Computed values

1. BiIrF₆ (space group R3̄m): DFT (r2SCAN) density 8.72 g/cm³, energy above competing phases 117 meV/atom, cohesive energy 3.79 eV/atom
2. V3Cr2C4 (space group Cmcm): DFT (PBE) density 6.12 g/cm³, energy above competing phases 67 meV/atom, cohesive energy 6.53 eV/atom, states at Fermi level 0.76 per eV per atom